First-principles data

With DFT-HSE06, we obtain for LiNi3O4 (Cmmm) a formation energy of -1.49 eV/atom.

Calculations on magnesium metaphosphate (#121) with DFT-r2SCAN yield a formation energy of -2.54 eV/atom.